{"formula": "amorphous InGaZnO4", "case": "Ga atom (bonded to 4 O; 3.27 Å from the defect) at interstitial H (charge -1; as a hydroxyl; nearest metals Zn at 2.4 Å, In at 2.6 Å, In at 2.6 Å, Zn at 2.8 Å and In at 3.2 Å)", "xc": "r²SCAN", "remark": "not checked against measurements; a learned potential made the glass; it may ionize in a larger cell; metals trap two of the electrons, and in HSE06 such forms are almost never as stable as charge +1; includes a lasting rearrangement of the glass; without the cell's charged background, about 0.2 eV higher per unit of positive charge; with the core hole its sign may differ", "Ga 1s binding energy shift in the initial-state approximation, relative to the Ga mean in the pristine film [eV]": -0.28, "initial-state Ga 1s core-level shift (CLS) from the same atom's binding energy in the pristine structure [eV]": -0.15}